First-principles data

alpha-quartz SiO2, substitutional Ga on the Si site, spin magnetic moments of 1 and 0 μB in charge states 0 and -1, respectively by HSE → mass-weighted structural difference ΔQ = (Σ mi ΔR_i²)^½ between charge states 0 and -1 2.71 amu^½ Å, maximum ionic displacement between the 0 and -1 charge states 0.21 Å
monoclinic InGaZnO4 (P2/m, no. 10), substitutional W on the Ga site, ordered cation distribution, stable (not metastable) configuration for each charge state by HSE (remark: the supercell may bias an open shell's anisotropy; not checked against measurements) → defect level E(+3/+2) − Ev, hydrostatic strain with ΔV/V₀ = -1.5% 2.146 eV, defect level E(+3/+2) − Ev, hydrostatic strain with ΔV/V₀ = +1.5% 2.317 eV, thermodynamic transition level ε(+3/+2) relative to the valence band maximum under -2% biaxial strain in the (001) plane 2.287 eV, thermodynamic transition level ε(+3/+2) relative to the valence band maximum under +2% biaxial strain in the (001) plane 2.204 eV, thermodynamic transition level ε(+3/+2) relative to the valence band maximum, uniaxial stress along [100] giving -1% strain 2.213 eV, thermodynamic transition level ε(+3/+2) relative to the valence band maximum, uniaxial stress along [100] giving +1% strain 2.251 eV
α-Al2O3, substitutional C on the O site, 1 × 10²⁰ cm⁻³ defects in the -1 charge state, 1 unpaired electron each, at 300 K in the relaxation time approximation, excluding scattering by free carriers by r2SCAN + T-matrix and Boltzmann transport (remark: this method missed its lab check on dopants that give free carriers; the defect's scattering is probably a little low; leaves out scattering by the defect's spin or reorientation) → frequency below which phonons contribute 50% of κL 4.7 THz, MFP below which phonons contribute 50% of the lattice thermal conductivity 57 nm
a-InGaZnO (In:Ga:Zn = 2:1:2), O atom (bonded to 2 In, 1 Ga and 1 Zn; 2.30 Å from the defect) at an O vacancy (charge +2; the missing O was bonded to 2 In, 1 Ga and 1 Zn; nearest metals Zn at 1.9 Å, Ga at 2.0 Å, In at 2.4 Å, In at 2.6 Å and Ga at 3.3 Å) by LAK on r2SCAN geometries (remark: such values missed their lab check; a learned potential made the glass) → C_Q(¹⁷O) -2.39 MHz
Nb segregated at the Σ9 (221)[1-10] symmetric tilt grain boundary in bcc Mo, most compressed Mo substitutional site, solute coverage 1/0.89 nm⁻² by r²SCAN (remark: this method missed its lab check) → segregation energy from substitutional solution in bulk molybdenum (negative when the solute is bound) 0.60 eV
CHICO* + O* → CICO* + OH* on Ru(0001) by harmonic transition-state theory on optB88-vdW//rev-vdW-DF2 (remark: the same calculation in rev-vdW-DF2 missed its lab check on barriers; further bonds break past the saddle) → log₁₀(k1/s⁻¹), forward step, per site with θ = 1 for each adsorbed reactant, T = 200 °C -27.9, log₁₀(k1/s⁻¹), forward step, per site with θ = 1 for each adsorbed reactant, T = 300 °C -20.3, log₁₀(k1/s⁻¹), forward step, per site with θ = 1 for each adsorbed reactant, T = 400 °C -14.9
clean Si(100)-p(2×2) with buckled dimers, N atom (bonded to 3 C, and to Si of the surface) of intact adsorbed NMe3, θ = 0.85 nm⁻² by r2SCAN on r2SCAN+rVV10 geometries → Q_Bader of N (ground state) -1.32 e, Bader charge of N with the core hole (hole charge included) -1.24 e, Bader electrons gained by the adsorbate upon core-hole creation (overestimates the charge transfer) 0.23
wurtzite BeO (P6_3mc, no. 186), substitutional Mg on the Be site, charge state 0, defect concentration 1×10²⁰ cm⁻³, orientational average by r2SCAN + T-matrix and Boltzmann transport (remark: this method missed its lab check) → lattice thermal conductivity at 300 K with defect scattering from the mass difference only 242 W m-1 K-1, lattice thermal conductivity at 300 K with defect scattering from force-constant changes only 227 W m-1 K-1
amorphous HfO2 with 6.7 F per nm², reaction BuSH → SBu* + H* (by S-H scission; BuSH = butanethiol), 1.19 nm² cell by rev-vdW-DF2//r2SCAN+rVV10 (remark: r2SCAN+rVV10 missed its lab check on barriers; includes a rearrangement of the surface; one patch of a glass that a learned potential made; the slab has a lower form) → activation barrier relative to the adsorbed state 0.81 eV
zirconium-doped wurtzite GaN (12.5% of the cation sites) with 4.17% compensating cation vacancies, zero pressure, one Ga40Zr6N48 SQS by r2SCAN+rVV10 (remark: not checked against measurements) → ε⊥^S (static, E ⊥ c) 10.45, static dielectric constant along c at fixed strain 14.72
transgranular (lattice) diffusion of Au in fcc Cu by RPBE (remark: the same calculation in r2SCAN missed its lab check) → ΔE_sub of Au relative to the most stable Au state there 0.00 eV, energy of substitutional Au paired with an Cu-site vacancy, relative to the lowest-energy Au state there 0.87 eV
the reaction MoCl4* + Si* → MoCl3* + SiCl* on Si-terminated Mo3Si(110) by r2SCAN+rVV10//rev-vdW-DF2 (remark: the same calculation in rev-vdW-DF2 missed its lab check) → reaction barrier referenced to the separately adsorbed reactants 0.62 eV
gas-phase reaction PbH → Pb + H by PBE0-D3(BJ) (remark: spin-orbit coupling is treated only roughly) → BDE at 298 K 173.6 kJ mol⁻¹, ΔS_rxn at 298 K and 1 bar 69 J/(mol K)
wurtzite AlN co-doped with Ca (12.5% of cation sites) and Ti (12.5% of cation sites), zero pressure, one Al36Ca6Ti6N48 SQS by r2SCAN+rVV10 (remark: this method missed its lab check) → kt^2 9.4 %